Computed values

formula	system	method	remark	result
amorphous Ga-Zn oxide (Ga:Zn = 1:5)	Zn atom (bonded to 4 O; 3.84 Å from the defect) at interstitial H (charge -1; as a hydroxyl; nearest metals Zn at 2.5 Å, Zn at 2.5 Å, Zn at 2.6 Å, Zn at 2.6 Å and Zn at 2.9 Å)	LAK on r2SCAN geometries	such values missed their lab check; a learned potential made the glass; it may ionize in a larger cell; metals trap two of the electrons, and in HSE06 such forms are almost never as stable as charge +1; includes a lasting rearrangement of the glass; the sign means little, as η is near 1	quadrupole coupling C_Q of ⁶⁷Zn -16.8 MHz
a-InZnO (In:Zn = 1:5)	Zn atom (bonded to 4 O; 2.89 Å from the defect) at interstitial H (charge +1; as a hydroxyl; nearest metals In at 2.5 Å, Zn at 2.5 Å, Zn at 2.6 Å, Zn at 2.8 Å and Zn at 2.8 Å)	HSE06 on r2SCAN geometries	such values missed their lab check; a learned potential made the glass; includes a lasting rearrangement of the glass	quadrupole coupling C_Q of ⁶⁷Zn 12.2 MHz
a-InZnO (In:Zn = 1:2)	Zn atom (bonded to 4 O; 2.41 Å from the defect) at interstitial H (charge -1; as a hydroxyl; nearest metals Zn at 2.4 Å, Zn at 2.5 Å, Zn at 2.5 Å, Zn at 2.5 Å and In at 3.1 Å)	HSE06 on r2SCAN geometries	such values missed their lab check; a learned potential made the glass; it may ionize in a larger cell; metals trap two of the electrons, and in HSE06 such forms are almost never as stable as charge +1; includes a lasting rearrangement of the glass	quadrupole coupling C_Q of ⁶⁷Zn -19.6 MHz
a-InZnO (In:Zn = 1:3)	Zn atom (bonded to 5 O; 3.93 Å from the defect) at interstitial H (charge +1; as a hydroxyl; nearest metals Zn at 2.2 Å, Zn at 2.3 Å, Zn at 2.5 Å, Zn at 2.7 Å and Zn at 2.7 Å)	DFT-r2SCAN	such values missed their lab check; a learned potential made the glass	quadrupole coupling C_Q of ⁶⁷Zn -7.5 MHz; field-gradient asymmetry η 0.80
a-GaZnO (Ga:Zn = 1:1)	Zn atom (bonded to 4 O at 1.90 to 2.03 Å), melt-quench model no. 5, without defects	LAK on r2SCAN geometries	such values missed their lab check; a learned potential made the glass	quadrupole coupling C_Q of ⁶⁷Zn 26.5 MHz
amorphous In-Ga-Zn oxide (In:Ga:Zn = 1:3:6)	Zn atom (bonded to 4 O; 2.76 Å from the defect) at an O vacancy (charge +2; the missing O was bonded to 1 Ga and 3 Zn; nearest metals Zn at 2.0 Å, Zn at 2.5 Å, Zn at 2.8 Å, Zn at 2.8 Å and Ga at 3.0 Å)	LAK on r2SCAN geometries	such values missed their lab check; a learned potential made the glass; includes a lasting rearrangement of the glass	quadrupole coupling C_Q of ⁶⁷Zn 25.1 MHz
amorphous In-Zn oxide (In:Zn = 1:1)	Zn atom (bonded to 4 O at 1.92 to 2.04 Å), defect-free, quenched sample 5	r2SCAN with semicore states	such values missed their lab check; a learned potential made the glass	quadrupole coupling C_Q of ⁶⁷Zn 22.4 MHz
amorphous indium gallium zinc oxide with an atomic ratio of In:Ga:Zn = 3:1:1	Zn atom (bonded to 4 O; 3.99 Å from the defect) at interstitial H (charge -1; as H on metal; nearest metals Zn at 1.6 Å, Ga at 1.8 Å, In at 3.1 Å, In at 3.3 Å and In at 3.3 Å)	HSE06 on r2SCAN geometries	such values missed their lab check; a learned potential made the glass; usually not the lowest form at this charge	quadrupole coupling C_Q of ⁶⁷Zn 23.2 MHz
amorphous indium gallium zinc oxide with an atomic ratio of In:Ga:Zn = 1:4:1	Zn atom (bonded to 4 O; 2.63 Å from the defect) at an O vacancy holding two H (charge +2; as one H on metal and a hydroxyl; the missing O was bonded to 3 Ga and 1 Zn; nearest metals Ga at 1.8 Å, Ga at 2.0 Å, Ga at 2.4 Å, Zn at 2.7 Å and Ga at 3.5 Å)	HSE06 on r2SCAN geometries	such values missed their lab check; a learned potential made the glass	quadrupole coupling C_Q of ⁶⁷Zn -24.0 MHz
a-GaZnO (Ga:Zn = 2:1)	Zn atom (bonded to 4 O and 1 H; to 4 O without the defect; 2.16 Å from the defect) at interstitial H (charge -1; as H on metal; nearest metals Ga at 1.5 Å, Zn at 2.2 Å, Ga at 2.7 Å, Ga at 3.2 Å and Zn at 3.7 Å)	HSE06 on r2SCAN geometries	such values missed their lab check; a learned potential made the glass; usually not the lowest form at this charge	quadrupole coupling C_Q of ⁶⁷Zn -18.6 MHz
amorphous indium gallium zinc oxide with an atomic ratio of In:Ga:Zn = 1:1:2	Zn atom (with a share of the trapped electrons; neighbours O at 1.94, 2.05 and 2.23 Å; nearest metal In at 2.68 Å; 1.95 Å from the defect) at an O vacancy with one H 4.8 Å away (charge -1; as H on metal; the missing O was bonded to 1 In and 2 Zn; the metals nearest to the vacant site are In at 1.4 Å, Zn at 2.0 Å, Zn at 2.5 Å, Zn at 3.1 Å and Zn at 3.3 Å)	DFT-r2SCAN	such values missed their lab check; a learned potential made the glass; metals trap two of the electrons, and in HSE06 such forms are almost never as stable as charge +1	quadrupole coupling C_Q of ⁶⁷Zn 27.0 MHz; field-gradient asymmetry η 0.71
amorphous indium gallium zinc oxide with an atomic ratio of In:Ga:Zn = 5:1:6	Zn atom (bonded to 4 O; 3.59 Å from the defect) at an O vacancy (charge 0; the missing O was bonded to 2 In and 2 Zn; nearest metals In at 1.7 Å, Zn at 1.7 Å, In at 2.4 Å, Zn at 2.7 Å and Zn at 3.1 Å)	LAK on r2SCAN geometries	such values missed their lab check; a learned potential made the glass	quadrupole coupling C_Q of ⁶⁷Zn 17.7 MHz